RbBaSrTlI6 (R3) | HSE | formation energy -1.72 eV per atom